| Formula | System | Theory | Remark | Result |
|---|---|---|---|---|
| gas-phase dissociation 2-C5F8⁺ → CF3CF2CCCF2 + F⁺ | parent molecule: octafluoro-2-pentyne | ωB97M-V//ωB97X-D3(BJ) | not checked against measurements | dissociation energy at 0 K 10.63 eV |
| SiH$_3$Cl adsorbed on the Mo (321) facet | - | RPBE//rev-vdW-DF2 | the same calculation in rev-vdW-DF2 missed its lab check on binding energies; some starts fell apart, so it may be short-lived | ΔG of adsorption at 200 °C and a pressure of 10 Pa, harmonic adsorbate model -0.25 eV; ΔG of adsorption at 300 °C and a pressure of 10 Pa, harmonic adsorbate model 0.00 eV; ΔG of adsorption at 400 °C and a pressure of 10 Pa, harmonic adsorbate model 0.24 eV |